crystal & case & functional & remark & result \\
\hline
amorphous SiO2 with 4.1 OH per nm² & C atom (in a molecule with no bond to the surface; bonded to N and 2 C; C-N 1.36 Å, C-C 1.39 to 1.41 Å) of intact adsorbed benzotriazole, coverage 0.69 per nm² & HSE06 ΔSCF on r2SCAN+rVV10 geometries & not checked against measurements; one small patch, and a learned potential made the glass; the surface is metastable, as it has a lower form & core-level C 1s binding-energy shift (relative to C bonded to N and 2 C in gaseous benzotriazole, 1.36, 1.39 and 1.41 Å from its heavy neighbours) -0.25 eV \\
hydroxylated monoclinic HfO$_{2}$($\bar{1}$11) surface (2.3 terminal OH/nm², 2.3 bridging OH/nm²) & C atom (in C5H13O2Si; bonded to 3 H and C) of the adsorbed product of the step O-H* + Si(nPr)(OMe)3 → O-Si(nPr)(OMe)2* + MeOH, coverage 0.76 per nm² & HSE06 ΔSCF on r2SCAN+rVV10 geometries & not checked against measurements; the product may have lower forms & core-level C 1s binding-energy shift (relative to C bonded to 3 H and C in gaseous Si(nPr)(OMe)3) -0.49 eV \\
Ru(0001)-(1×1)-H with H in all fcc hollows & C atom (in C5H9N2, which has no bond to the surface; bonded to H and 2 N) of reacted 1,3-dimethylimidazol-2-ylidene (turned into C5H9N2 (with H from the slab, with no bond to the surface)), coverage 0.99 per nm² & PBEsol ΔSCF on r2SCAN+rVV10 geometries & not checked against measurements; other products may be lower; a charge-transfer final state, so the main line may lie higher & core-level C 1s binding-energy shift (relative to C bonded to 2 N in gaseous IMe, after adding the adsorbate-free surface's work function) 1.78 eV \\